{"formula": "InGaZnO4 (amorphous, quench rate = 270 K/ps)", "case": "O atom (bonded to 2 In and 2 Ga; 2.82 Å from the defect) at interstitial H (charge -1; as a hydroxyl; nearest metals In at 2.6 Å, In at 2.7 Å, Ga at 2.8 Å, In at 2.8 Å and In at 3.0 Å)", "xc": "DFT-r2SCAN", "remark": "such values missed their lab check; a learned potential made the glass; metals trap two of the electrons, and in HSE06 such forms are almost never as stable as charge +1; includes a lasting rearrangement of the glass", "C_Q(¹⁷O) [MHz]": 4.66, "ηQ": 0.17}
{"formula": "amorphous 1:3:2 indium-gallium-zinc oxide", "case": "O atom (neighbours Ga at 1.93 Å (which has 4 O), Ga at 1.96 Å (3 O), Ga at 2.01 Å (4 O), In at 2.41 Å (5 O); 2.36 Å from the defect) at an O vacancy (charge 0; the missing O was bonded to 3 Ga; nearest metals Ga at 1.4 Å, Ga at 1.7 Å, Ga at 2.1 Å, Ga at 3.5 Å and Ga at 3.5 Å)", "xc": "LAK on r²SCAN geometries", "remark": "such values missed their lab check; a learned potential made the glass", "C_Q(¹⁷O) [MHz]": -3.78, "ηQ": 0.32}
{"formula": "amorphous 1:3:6 indium-gallium-zinc oxide", "case": "O atom (bonded to 1 In and 2 Zn; 2.76 Å from the defect) at an O vacancy holding one H (charge -1; as H on metal; the missing O was bonded to 1 In, 2 Ga and 1 Zn; nearest metals Ga at 1.7 Å, Ga at 1.7 Å, Zn at 1.9 Å, In at 2.6 Å and Ga at 3.2 Å)", "xc": "HSE06 on r²SCAN geometries", "remark": "such values missed their lab check; a learned potential made the glass; metals trap two of the electrons, and in HSE06 such forms are almost never as stable as charge +1", "C_Q(¹⁷O) [MHz]": 5.69}
{"formula": "amorphous 3:1:2 indium-gallium-zinc oxide", "case": "O atom (bonded to 3 In and 1 Zn at 1.96 to 2.18 Å), quenched sample no. 6, free of defects", "xc": "HSE06 on r²SCAN geometries", "remark": "such values missed their lab check; a learned potential made the glass", "C_Q(¹⁷O) [MHz]": -0.92}
{"formula": "amorphous 1:4:1 indium-gallium-zinc oxide", "case": "O atom (bonded to 2 Ga and 2 Zn; 2.66 Å from the defect) at an O vacancy holding one H (charge -1; as H on metal; the missing O was bonded to 3 Ga; nearest metals Ga at 1.8 Å, Ga at 2.0 Å, Ga at 2.3 Å, In at 2.8 Å and Ga at 2.9 Å)", "xc": "DFT-r2SCAN", "remark": "such values missed their lab check; a learned potential made the glass; metals trap two of the electrons, and in HSE06 such forms are almost never as stable as charge +1; includes a lasting rearrangement of the glass", "C_Q(¹⁷O) [MHz]": -3.33, "ηQ": 0.79}
{"formula": "amorphous In-Ga oxide (In:Ga = 1:5)", "case": "O atom (bonded to 3 Ga; 2.75 Å from the defect) (the lower in coupling of 2 such) at an O vacancy holding one H (charge -1; as H on metal; the missing O was bonded to 3 Ga; nearest metals Ga at 1.6 Å, In at 1.8 Å, Ga at 2.1 Å, Ga at 3.1 Å and Ga at 3.4 Å)", "xc": "DFT-r2SCAN", "remark": "such values missed their lab check; a learned potential made the glass; metals trap two of the electrons, and in HSE06 such forms are almost never as stable as charge +1", "C_Q(¹⁷O) [MHz]": 4.76, "ηQ": 0.53}
{"formula": "amorphous 2:1:2 indium-gallium-zinc oxide", "case": "O atom (bonded to 2 In and 2 Zn; 3.35 Å from the defect) at interstitial H (charge -1; as a hydroxyl; nearest metals Zn at 2.3 Å, Zn at 2.4 Å, In at 2.5 Å, In at 2.7 Å and In at 3.3 Å)", "xc": "LAK on r²SCAN geometries", "remark": "such values missed their lab check; a learned potential made the glass; metals trap two of the electrons, and in HSE06 such forms are almost never as stable as charge +1; includes a lasting rearrangement of the glass; the sign means little, as η is near 1", "C_Q(¹⁷O) [MHz]": 2.36}
{"formula": "amorphous 10:1:1 indium-gallium-zinc oxide", "case": "O atom (bonded to 3 In and 1 Ga; 2.93 Å from the defect) at an O vacancy (charge 0; the missing O was bonded to 2 In and 1 Ga; nearest metals Ga at 1.8 Å, In at 2.1 Å, In at 2.6 Å, In at 3.1 Å and In at 3.2 Å)", "xc": "LAK on r²SCAN geometries", "remark": "such values missed their lab check; a learned potential made the glass; it may ionize in a larger cell", "C_Q(¹⁷O) [MHz]": -2.78}
{"formula": "amorphous 1:1:4 indium-gallium-zinc oxide", "case": "O atom (bonded to 1 Ga and 3 Zn at 1.87 to 2.06 Å), quenched sample no. 4, free of defects", "xc": "LAK on r²SCAN geometries", "remark": "such values missed their lab check; a learned potential made the glass", "C_Q(¹⁷O) [MHz]": -3.27}
{"formula": "amorphous 1:2:1 indium-gallium-zinc oxide", "case": "O atom (bonded to 2 Ga and 1 Zn; 3.36 Å from the defect) at an O vacancy holding one H (charge +1; as H on metal; the missing O was bonded to 1 Ga and 3 Zn; nearest metals Zn at 1.7 Å, Zn at 1.9 Å, Zn at 2.1 Å, Ga at 2.7 Å and In at 3.5 Å)", "xc": "HSE06 on r²SCAN geometries", "remark": "such values missed their lab check; a learned potential made the glass", "C_Q(¹⁷O) [MHz]": 5.50}
{"formula": "amorphous In-Ga mixed oxide with a molar In-to-Ga ratio of 1:1", "case": "O atom (bonded to 1 In and 2 Ga; to 2 In and 2 Ga without the defect; 1.91 Å from the defect) at an O vacancy (charge +2; the missing O was bonded to 1 In and 2 Ga; nearest metals Ga at 2.3 Å, Ga at 2.3 Å, Ga at 2.6 Å, Ga at 2.8 Å and In at 3.1 Å)", "xc": "LAK on r²SCAN geometries", "remark": "such values missed their lab check; a learned potential made the glass", "C_Q(¹⁷O) [MHz]": 4.56}
{"formula": "amorphous In-Ga-Zn oxide (In:Ga:Zn = 4:2:3)", "case": "O atom (bonded to 2 In and 1 Zn; 3.19 Å from the defect) at an O vacancy holding one H (charge -1; as H on metal; the missing O was bonded to 1 In, 1 Ga and 2 Zn; nearest metals Ga at 1.7 Å, Zn at 2.1 Å, In at 2.5 Å, Zn at 2.9 Å and Zn at 3.5 Å)", "xc": "HSE06 on r²SCAN geometries", "remark": "such values missed their lab check; a learned potential made the glass; it may ionize in a larger cell; metals trap two of the electrons, and in HSE06 such forms are almost never as stable as charge +1", "C_Q(¹⁷O) [MHz]": 4.65}
{"formula": "amorphous In-Ga-Zn oxide (In:Ga:Zn = 3:1:1)", "case": "O atom (bonded to 1 In, 1 Ga and 1 Zn; 2.91 Å from the defect) at interstitial H (charge -1; as H on metal; nearest metals In at 1.8 Å, In at 2.2 Å, Ga at 2.9 Å, In at 3.0 Å and Zn at 3.7 Å)", "xc": "HSE06 on r²SCAN geometries", "remark": "such values missed their lab check; a learned potential made the glass; usually not the lowest form at this charge; includes a lasting rearrangement of the glass; the sign means little, as η is near 1", "C_Q(¹⁷O) [MHz]": 4.53}
{"formula": "amorphous 3:2:1 indium-gallium-zinc oxide", "case": "O atom (bonded to 2 Ga and 2 Zn; 3.95 Å from the defect) at an O vacancy (charge 0; the missing O was bonded to 2 In and 2 Ga; nearest metals In at 1.9 Å, Ga at 2.2 Å, In at 2.3 Å, Ga at 2.4 Å and In at 2.9 Å)", "xc": "LAK on r²SCAN geometries", "remark": "such values missed their lab check; a learned potential made the glass", "C_Q(¹⁷O) [MHz]": 2.11}
{"formula": "amorphous 2:1:1 indium-gallium-zinc oxide", "case": "O atom (bonded to 2 In and 2 Zn at 1.96 to 2.22 Å), quenched sample no. 3, free of defects", "xc": "r²SCAN with semicore states", "remark": "such values missed their lab check; a learned potential made the glass", "C_Q(¹⁷O) [MHz]": 2.18}
{"formula": "In2O3 in the amorphous phase", "case": "O atom (bonded to 3 In; 3.77 Å from the defect) at interstitial H (charge -1; as H on metal; nearest metals In at 1.8 Å, In at 2.3 Å, In at 2.5 Å, In at 2.5 Å and In at 3.2 Å)", "xc": "LAK on r²SCAN geometries", "remark": "such values missed their lab check; a learned potential made the glass; usually not the lowest form at this charge", "C_Q(¹⁷O) [MHz]": 4.95}
{"formula": "amorphous 2:2:1 indium-gallium-zinc oxide", "case": "O atom (bonded to 2 In and 1 Ga; 2.54 Å from the defect) at interstitial H (charge -1; as H on metal; nearest metals In at 1.8 Å, In at 2.1 Å, Ga at 3.3 Å, Zn at 3.4 Å and In at 3.6 Å)", "xc": "HSE06 on r²SCAN geometries", "remark": "such values missed their lab check; a learned potential made the glass; usually not the lowest form at this charge", "C_Q(¹⁷O) [MHz]": 5.50}
{"formula": "Ga2O3 in the amorphous phase", "case": "O atom (bonded to 3 Ga; 2.26 Å from the defect) at an O vacancy (charge +2; the missing O was bonded to 4 Ga; nearest metals Ga at 1.9 Å, Ga at 2.1 Å, Ga at 2.4 Å, Ga at 2.6 Å and Ga at 3.1 Å)", "xc": "LAK on r²SCAN geometries", "remark": "such values missed their lab check; a learned potential made the glass", "C_Q(¹⁷O) [MHz]": 2.74}
{"formula": "amorphous 4:1:1 indium-gallium-zinc oxide", "case": "O atom (bonded to 3 In and 1 Ga; 2.45 Å from the defect) at interstitial H (charge +1; as a hydroxyl; nearest metals In at 2.6 Å, Zn at 2.6 Å, In at 2.7 Å, In at 2.8 Å and Ga at 3.2 Å)", "xc": "HSE06 on r²SCAN geometries", "remark": "such values missed their lab check; a learned potential made the glass", "C_Q(¹⁷O) [MHz]": 2.34}
{"formula": "amorphous In-Ga-Zn oxide (In:Ga:Zn = 5:1:6)", "case": "O atom (bonded to 1 In and 3 Zn; 2.72 Å from the defect) at an O vacancy holding one H (charge +1; as H on metal; the missing O was bonded to 1 In and 3 Zn; nearest metals Zn at 1.8 Å, In at 2.1 Å, Zn at 2.4 Å, Zn at 2.4 Å and In at 3.6 Å)", "xc": "LAK on r²SCAN geometries", "remark": "such values missed their lab check; a learned potential made the glass; the sign means little, as η is near 1", "C_Q(¹⁷O) [MHz]": -3.73}
{"formula": "amorphous 5:1:3 indium-gallium-zinc oxide", "case": "O atom (bonded to 1 In and 2 Zn; 3.34 Å from the defect) at an O vacancy holding one H (charge -1; as H on metal; the missing O was bonded to 1 Ga and 2 Zn; nearest metals In at 1.6 Å, In at 1.8 Å, Zn at 1.9 Å, Zn at 3.5 Å and In at 3.6 Å)", "xc": "DFT-r2SCAN", "remark": "such values missed their lab check; a learned potential made the glass; it may ionize in a larger cell; metals trap two of the electrons, and in HSE06 such forms are almost never as stable as charge +1", "C_Q(¹⁷O) [MHz]": 2.68, "ηQ": 0.59}
{"formula": "amorphous In-Ga mixed oxide with a molar In-to-Ga ratio of 3:1", "case": "O atom (bonded to 3 In and 1 Ga; to 4 In without the defect; 1.76 Å from the defect) at an O vacancy (charge +2; the missing O was bonded to 3 In and 1 Ga; nearest metals Ga at 1.9 Å, In at 2.3 Å, In at 2.5 Å, In at 2.5 Å and In at 3.4 Å)", "xc": "HSE06 on r²SCAN geometries", "remark": "such values missed their lab check; a learned potential made the glass; includes a lasting rearrangement of the glass", "C_Q(¹⁷O) [MHz]": 1.63}